At the r²SCAN level, the (0001) surface plane of intermetallic Y5Sn3 [P63/mcm] (terminated by a half-occupied layer of Y over Y3Sn3) shows a surface energy of 1.0 J/m².
At the r2SCAN+rVV10 level, the (1 1 0) surface plane of MgCdTe2 (magnesium cadmium telluride) [Pmc21] (terminated by MgCdTe2 over MgCdTe2) shows a surface energy of 0.4 J/m².
According to r²SCAN, the (1 0 3) surface plane of HfTi2N2 (hafnium titanium nitride) [Immm] (terminated by Ti over HfN2) has a surface energy of 1.8 J/m².
At the r²SCAN level, the (1 1 1) surface plane of pyrite-type PtSb2 [Pa-3] (terminated by 3 Sb over Sb) shows a surface energy of 1.1 J/m².
According to r²SCAN, the (0 0 1) surface plane of TiNiP (titanium nickel phosphide) [Pnma] (terminated by Ti over P) has a surface energy of 2.3 J/m².
According to r2SCAN+rVV10, the (0001) surface plane of Sc2BiSb (scandium bismuth antimonide) [P63/mmc] (terminated by a half-occupied layer of Bi over Sc) has a surface energy of 1.5 J/m².
At the r²SCAN level, the (11-20) surface plane of La4MnOS6 [P63mc] (terminated by S over LaS and La2MnOS2) shows a surface energy of 0.8 J/m².
At the r²SCAN level, the (110) surface of Heusler Ni2ZrGa [Fm-3m] (ending in Ni2ZrGa over Ni2ZrGa) shows a surface energy of 1.7 J/m².
At the r²SCAN level, the (101) surface of orthorhombic Sr2Ge [Pnma] (ending in SrGe over Sr) shows a surface energy of 0.7 J/m².
At the r²SCAN level, the (101) surface of KNaNdNbO5 [P4/nmm] (ending in Na over 2 O) shows a surface energy of 0.7 J/m².
According to r²SCAN, the (01-15) surface plane of delafossite AgInO2 (terminated by a half-occupied layer of Ag over O) has a surface energy of 1.0 J/m².
At the r²SCAN level, the (3 1 -1) surface plane of Ti2V2C3 (titanium vanadium carbide) [C2/m] (terminated by V over Ti2C3) shows a surface energy of 2.1 J/m².
According to r²SCAN, the (0 0 1) surface plane of intermetallic V3Ir2Pt [P4/mmm] (terminated by a half-occupied layer of Pt over V) has a surface energy of 2.5 J/m².
At the r2SCAN+rVV10 level, the (10-10) surface plane of cinnabar-type HgTe (terminated by Te over Hg) shows a surface energy of 0.3 J/m².
At the r2SCAN+rVV10 level, the (103) surface of BaMnBiF [P4/nmm] (ending in Ba over MnBiF) shows a surface energy of 0.7 J/m².
According to r²SCAN, the (0 1 1) surface plane of intermetallic Mg5CrRh6 [Immm] (terminated by a half-occupied layer of Mg over Rh, Mg and Rh) has a surface energy of 1.9 J/m².
According to r²SCAN, the (010) surface of Y3Au [Pnma] (ending in Y over YAu) has a surface energy of 1.1 J/m².
At the r²SCAN level, the (10-12) surface plane of lead chlorapatite (Pb5(PO4)3Cl) (terminated by O (out of Pb2O) over O (out of Pb2O2), O, a half-occupied layer of Pb2P2O2, Pb2O (out of Pb2O2), 2 Pb (out of Pb2O) and O) shows a surface energy of 0.4 J/m².
At the r2SCAN+rVV10 level, the (1 0 1) surface plane of ZrSnS3 (zirconium tin sulfide) [Pnma] (terminated by Sn over S and S) shows a surface energy of 0.3 J/m².
According to r²SCAN, the (1 1 0) surface plane of Sr5Ge2N6 [C2/c] (terminated by N over Sr, GeN, Sr, N and Sr) has a surface energy of 0.9 J/m².
According to r²SCAN, the (1 1 -3) surface plane of La2CoIrO6 (lanthanum cobalt iridium oxide) [P21/c] (terminated by O over 3 O) has a surface energy of 1.3 J/m².
According to r²SCAN, the (1 0 0) surface plane of intermetallic Tm2Cu2In [P4/mbm] (terminated by Tm over Cu) has a surface energy of 1.5 J/m².
According to r2SCAN+U, the (01-12) surface of Ba2La2CoTe2O12 [R-3] (ending in LaO over O) has a surface energy of 1.3 J/m².
At the r²SCAN level, the (2 1 0) surface plane of anglesite (PbSO4) [Pnma] (terminated by O over O and PbSO2) shows a surface energy of 0.3 J/m².